| Crystal | Space group | System | Method | Remark | Result | experimental value |
|---|---|---|---|---|---|---|
| Al<sub>5</sub>CoMn<sub>4</sub> | P4/mmm, tetragonal | (001) biaxial strain, ε = +1% | SOGGA11 | - | density of states N(E) averaged over approximately E<sub>F</sub> ± 0.2 eV 0.514 states/eV per atom; spin polarisation near the Fermi level -27.93 %; largest on-site spin moment 2.262 μB | - |
| CNVZr | R3m, rhombohedral | - | DFT (LDA) | - | density of states N(E) averaged over approximately E<sub>F</sub> ± 0.2 eV 0.458 states/eV per atom; average band velocity magnitude at E<sub>F</sub> 3.925 10⁵ m/s | - |
| Co<sub>2</sub>FeGa<sub>4</sub> | I4/mmm, tetragonal | (001) biaxial strain, ε = +1.2% | DFT-PBEsol | doubtful | density of states N(E) averaged over approximately E<sub>F</sub> ± 0.2 eV 0.621 states/eV per atom | - |
| fluorite-type PtSn<sub>2</sub> | Fm-3m, cubic | applied [110]–[001] shear of +2.25% | BEEF-vdW | - | density of states N(E) averaged over approximately E<sub>F</sub> ± 0.2 eV 0.380 states/eV per atom; average band velocity magnitude at E<sub>F</sub> 8.855 10⁵ m/s; E(ε) − E(0) 1.002 meV atom⁻¹; shearing stress 0.564 GPa | - |
| InGaAlP3 | I4mm | - | SCAN | - | density of states N(E) averaged over approximately E<sub>F</sub> ± 0.2 eV 0.262 states/eV per atom | - |
| FePt | Pm-3m | - | vdW-DF-cx | not the ground state | density of states N(E) averaged over approximately E<sub>F</sub> ± 0.2 eV 1.400 states/eV per atom; average band velocity magnitude at E<sub>F</sub> 3.145 10⁵ m/s; spin polarisation near the Fermi level -82.02 %; largest on-site spin moment 2.958 μB | FePt (CuAuI type, P4/mmm): ordered moment 2.8 μB (for Fe, 300 K, atomically ordered) |
| ZrAg3 | P4/nmm | - | DFT-PBEsol | - | density of states N(E) averaged over approximately E<sub>F</sub> ± 0.2 eV 0.472 states/eV per atom | - |
| Ge<sub>2</sub>NbV | P-6m2, hexagonal | under 5 GPa | PBEsol+SOC | - | density of states N(E) averaged over approximately E<sub>F</sub> ± 0.2 eV 1.008 states/eV per atom; largest on-site spin moment 1.447 μB; magnitude of the largest atomic orbital magnetic moment 0.011 μB | - |